{"compound": "a-InGaZnO4 (cooling rate 3 K/ps)", "system": "O atom (bonded to 3 Ga; 2.80 Å from the defect) at an O vacancy holding one H (charge +1; as H on metal; the missing O was bonded to 2 Ga and 2 Zn; nearest metals Zn at 1.6 Å, Zn at 2.2 Å, Ga at 2.3 Å, Ga at 2.6 Å and Ga at 3.5 Å)", "method": "DFT-r2SCAN", "remark": "not checked against measurements; a learned potential made the glass; without the cell's charged background, about 0.2 eV higher per unit of positive charge; with the core hole its sign may differ", "initial-state O 1s binding-energy shift (relative to its element's mean in the defect-free film) [eV]": 0.64, "initial-state O 1s binding-energy shift (relative to the same atom without the defect) [eV]": -0.07}
{"compound": "quartz (SiO2)", "space_group": "P3221", "system": "Ge_{Si}–P_{Si} complex, charge 0, spin 1/2, about C1 symmetry, nucleus: P with 4 O at 1.49 to 1.55 Å, part of the defect, 3.17 Å from the atom with the most spin", "method": "DD-PBE0 on HSE06 geometries", "remark": "this charge is never the stable one; the isotropic part lacks core polarization", "isotropic ³¹P hyperfine coupling a [MHz]": 0.17, "axial ³¹P hyperfine coupling b (A∥ = a + 2b) [MHz]": 4.68}
{"compound": "TaCl5 on Si(100)-(2×1) with each dimer atom capped by a single F", "system": "molecular adsorption, coverage 0.85 nm⁻²", "method": "RPBE-D3//r²SCAN+rVV10", "remark": "not checked against measurements", "adsorption energy (negative if bound) [eV]": -0.35}
{"compound": "clean Ru(0001) surface", "system": "C atom (bonded to H, 2 C and Ru; one of 4 alike) of intact adsorbed tricarbonyl(1,3-cyclohexadiene)ruthenium, at a coverage of 0.99/nm²", "method": "r²SCAN ΔSCF on r²SCAN+rVV10 geometries", "remark": "not checked against measurements; at best metastable, as a reacted form is lower", "initial-state part of the C 1s shift (relative to C bonded to H, 2 C and Ru in gaseous Ru(chd)(CO)3, 1.43, 1.51 and 2.22 Å from its heavy neighbours, after adding the adsorbate-free surface's work function) [eV]": 0.86}